At the r2SCAN with independent particles and HSE06's gap level, MgZnScAlS5 (space group P3m1) (gap: HSE06, wavelength: 589, thickness: 500) shows a spread of the onset of absorption between polarisations of 0.04 eV, an absorption coefficient at 589 nm of 0.13 per μm, a limiting solar efficiency of a film 500 nm thick of 6.6 % and an electronic permittivity by independent particles of 5.52.

According to r2SCAN with independent particles and HSE06's gap, Na₈CeZr₃O₁₂ (space group #5) (gap: HSE06, wavelength: 589, thickness: 500) has a spread of the onset of absorption between polarisations of 0.26 eV, an absorption coefficient at 589 nm of 0.00 per μm, a limiting solar efficiency of a film 500 nm thick of 0.0 %, an electronic permittivity by independent particles of 3.25 and a Abbe number of 39.3.